First-principles data

When the V_Ti–O complex in AlN2Ti (space group I41/amd) (O next to 1 N and 1 Al, one Al atom moved from its own site to a site of Ti, host N displaced off the lattice sites) is calculated with RPBE on rescaled r2SCAN geometries (remark: not checked against measurements; a site further from the vacancy may bind it more; the lone vacancy reconstructs, with one Al atom moved from its own site to a site of Ti), the binding energy of interstitial O to the vacancy (positive if they attract, without zero-point energy) is -0.13 eV and the binding energy of interstitial O to the vacancy (positive if they attract, with zero-point energy from r2SCAN) is -0.15 eV. When vacancy-trapped oxygen in Co (cobalt metal) (space group Fm-3m) (FM state, O 5-fold coordinated to Co) is calculated with PBEsol on rescaled RPBE geometries (remark: not checked against measurements), the binding energy of interstitial O to the vacancy (positive if they attract, without zero-point energy) is 1.05 eV and the binding energy of interstitial O to the vacancy (positive if they attract, with zero-point energy from RPBE) is 1.05 eV. We ran r2SCAN+rVV10 on rescaled r2SCAN geometries on the V_Ta–O complex in TaC (tantalum(IV) carbide) (space group Fm-3m) (O coordinated to 5 Ta, host C in off-lattice positions) (remark: not checked against measurements) and found that its binding energy of interstitial O to the vacancy (positive if they attract, without zero-point energy) is 2.91 eV and its binding energy of interstitial O to the vacancy (positive if they attract, with zero-point energy from r2SCAN) is 2.97 eV. We ran r²SCAN on the V_N–O complex in TiN (titanium(III) nitride) (space group Fm-3m) (O at a site neighboring 6 Ti) (remark: not checked against measurements) and found that its binding energy of interstitial O to the vacancy (positive if they attract, without zero-point energy) is 6.65 eV and its binding energy of interstitial O to the vacancy (positive if they attract, with zero-point energy) is 6.71 eV. We ran PBEsol on rescaled r2SCAN geometries on the V_Si–O complex in Ti5Si3 (pentatitanium trisilicide) (space group P63/mcm) (O at a site neighboring 3 Ti) (remark: not checked against measurements; a site further from the vacancy may bind it more) and found that its binding energy of interstitial O to the vacancy (positive if they attract, without zero-point energy) is -0.82 eV and its binding energy of interstitial O to the vacancy (positive if they attract, with zero-point energy from r2SCAN) is -0.81 eV. When the V_Al–O complex in NiAl (nickel monoaluminide) (space group Pm-3m) (4 Al and 1 Ni around O, with one Ni hop giving V_Ni + Ni_Al) is calculated with PBEsol on rescaled r2SCAN geometries (remark: not checked against measurements; the lone vacancy reconstructs, with one Ni atom moved from its own site to a site of Al), the binding energy of interstitial O to the vacancy (positive if they attract, without zero-point energy) is 1.49 eV and the binding energy of interstitial O to the vacancy (positive if they attract, with zero-point energy from r2SCAN) is 1.52 eV. We ran PBEsol on rescaled r2SCAN geometries on the V_Al–O complex in Al3Ni2 (space group P-3m1) (lowest-energy Al site, O coordinated by 3 Al, one Ni atom moved from its own sublattice to the Al sublattice) (remark: not checked against measurements; includes the vacancy's move to another kind of site) and found that its binding energy of interstitial O to the vacancy (positive if they attract, without zero-point energy) is 0.83 eV and its binding energy of interstitial O to the vacancy (positive if they attract, with zero-point energy from r2SCAN) is 0.83 eV. When O trapped at a vacancy of Si in TiSi (space group Pnma) (O next to 5 Ti) is calculated with PBEsol on rescaled r2SCAN geometries (remark: not checked against measurements), the binding energy of interstitial O to the vacancy (positive if they attract, without zero-point energy) is 3.14 eV and the binding energy of interstitial O to the vacancy (positive if they attract, with zero-point energy from r2SCAN) is 3.14 eV. We ran r2SCAN+rVV10 on rescaled r2SCAN geometries on O trapped at a vacancy of Al in Ni3Al (space group Pm-3m) (O next to 4 Ni and 1 Al) (remark: not checked against measurements; run without spin, though r2SCAN would give the crystal moments) and found that its binding energy of interstitial O to the vacancy (positive if they attract, without zero-point energy) is 1.14 eV and its binding energy of interstitial O to the vacancy (positive if they attract, with zero-point energy from r2SCAN) is 1.13 eV. We ran r²SCAN on the V_Al–O complex in TiAl (titanium monoaluminide) (space group P4/mmm) (1 Al and 4 Ti around O, with one Ti hop giving V_Ti + Ti_Al) (remark: not checked against measurements; run without spin, though r2SCAN would give the crystal moments) and found that its binding energy of interstitial O to the vacancy (positive if they attract, without zero-point energy) is 1.46 eV and its binding energy of interstitial O to the vacancy (positive if they attract, with zero-point energy) is 1.47 eV. When the V_Si–O complex in Ni2Si (dinickel silicide) (space group Pnma) (O adjacent to 1 Si and 4 Ni) is calculated with r²SCAN (remark: not checked against measurements), the binding energy of interstitial O to the vacancy (positive if they attract, without zero-point energy) is 0.75 eV and the binding energy of interstitial O to the vacancy (positive if they attract, with zero-point energy) is 0.73 eV. When the V_Al–O complex in RuAl (ruthenium monoaluminide) (space group Pm-3m) (2 Al and 2 Ru around O, with one Ru hop giving V_Ru + Ru_Al) is calculated with r²SCAN (remark: not checked against measurements; the lone vacancy reconstructs, with one Ru atom moved from its own site to a site of Al), the binding energy of interstitial O to the vacancy (positive if they attract, without zero-point energy) is 0.82 eV and the binding energy of interstitial O to the vacancy (positive if they attract, with zero-point energy) is 0.84 eV.